PtNiSi in P3m1 (uniaxial [1$\bar{1}$00] strain of +3.6%) was studied in r²SCAN, where its average volume per atom equals 13.5 Å³ per atom.

Within TM, Ni$_3$In$_2$Ge in P6/mmm (-0.8% (11$\bar{2}$0) biaxial strain) is found to have a mean density of states in a window of roughly ±0.2 eV centred on E$_F$ of 0.552 states/eV per atom.